DFT results

C6Ge2Ta5Ti2 [P-3m1, no. 164] / r2SCAN / formation energy -0.67 eV/atom
CoNiBeB [F-43m] / r2SCAN / largest atomic moment 0.82 μB / magnetisation 0.00 T / size of the spin polarisation at Fermi level 0.00 % / lead of parallel spins over the best other order -37 meV per magnetic atom
molybdenum trioxide (MoO3) [I23, no. 197] / HSE06 / formation energy -1.87 eV/atom; vs experiment: MoO3 (orthorhombic MoO3 type, Pnma): formation enthalpy = -180.3 kcal/mol (298 K)
KNbO2 [P63/mmc, no. 194] / r2SCANh / volume 12.5 Å³/atom